Calculated properties

HSE06 on r2SCAN geometries run on amorphous form of InGaZnO4, Zn atom (bonded to 4 O; 2.50 Å from the defect) at interstitial H (charge +1; as a hydroxyl; nearest metals Zn at 2.4 Å, Zn at 2.5 Å, Zn at 2.6 Å, In at 2.7 Å and Zn at 2.9 Å) (remark: such values missed their lab check; a learned potential made the glass; includes a lasting rearrangement of the glass) finished: ⁶⁷Zn C_Q = -19.4 MHz
r2SCAN+rVV10 run on O3(ads) on a-SiO2, OH site density 4.1 /nm², molecular adsorption, coverage 0.69 nm⁻² (remark: one small patch, and a learned potential made the glass; the surface is metastable, as it has a lower form) finished: total Bader charge summed over the adsorbate atoms, net of nuclear charge = -0.01 e, adsorbate-induced shift of the vacuum level = 0.02 eV
rev-vdW-DF2 on r2SCAN+rVV10 geometries run on amorphous HfO2 network, one Kr atom, bottleneck of one cell, ring = 4 Hf + 4 O, d(bottleneck center–nearest atom) = 1.99 Å in the unperturbed host, guest–host d_min = 2.47 Å for Kr···O (remark: not checked against measurements; a learned potential made the glass; bonds of the glass change; a lower path may be missing) finished: energy barrier for permeation from the gas phase to the highest saddle point on the most favourable path through the glass = 5.91 eV, migration barrier from the lowest-energy site to the highest saddle point on the most favorable path through the glass = 3.68 eV
r2SCAN ΔSCF on r2SCAN+rVV10 geometries run on adsorbate-free Ru (0001) facet, surface Ru atom (bonded to H and 9 Ru, and to Si of the adsorbate; 0.1 Å above the adsorbate-free surface's top heavy atom) beside reacted SiHMe3 (split into C3H9Si (on Ru) and H (on Ru)), at a coverage of 0.99/nm² (remark: its lab check passed, but had no case like this; other products may be lower) finished: Ru 3d5/2 binding energy (referenced to the Fermi level, calibrated to one measured line) = 279.60 eV, Ru 3d5/2 relative binding energy (substrate line set to zero) = -0.40 eV, initial-state Ru 3d5/2 chemical shift referenced to the substrate signal = -0.40 eV, ΔBE_final(Ru 3d5/2) vs. substrate peak = 0.00 eV